Calculated properties

formula, system, method, remark, "core-level Zn 2p3/2 binding energy (from the vacuum level of the adsorbate-free surface, calibrated to one measured line) [eV]"
hydroxylated wurtzite ZnO(0001) (5.6 bridging OH/nm²), "surface Zn atom (bonded to 3 O, and to Cl of the adsorbate; 1.4 Å below the adsorbate-free surface's top heavy atom) beside the adsorbed product of the step O-H* + AlCl3 → O-AlCl2* + HCl, θ = 0.92 nm⁻²", PBEsol ΔSCF on r²SCAN+rVV10 geometries, "its lab check passed, but had no case like this; the slab has an unscreened polarization field; the slab's own field lowers the top's lines by roughly 0.2 eV against the substrate's; its calibration, in a metal, may not carry over; the product may have lower forms", 1024.45
amorphous InGaZnO4 with 6.9 OH per nm², "surface Zn atom (bonded to 4 O; 2.6 Å below the adsorbate-free surface's top heavy atom) beside intact adsorbed ZnCl2, coverage 0.86 per nm²", PBEsol ΔSCF on r²SCAN+rVV10 geometries, "its lab check passed, but had no case like this; one small patch, and a learned potential made the glass; the surface is metastable, as it has a lower form; its calibration, in a metal, may not carry over; a bond of the surface opens", 1025.81